First-principles data

Compound & Symmetry & Functional & Result \\
\hline
As2 Pd3 & Ibam & PBEsol & density of states within about 0.2 eV of the Fermi level 0.384 states/eV per atom; shear modulus (Hill average) 44.93 GPa; Young's modulus (Hill average) 122.5 GPa; Poisson's ratio (Hill average) 0.363; longitudinal speed of sound in a polycrystal 4.670 km/s; transverse speed of sound in a polycrystal 2.165 km/s \\
Cu2Ni3Pd2 & Cm & MACE-MPA-0 (machine-learned potential) & formation energy 0.02 eV/atom \\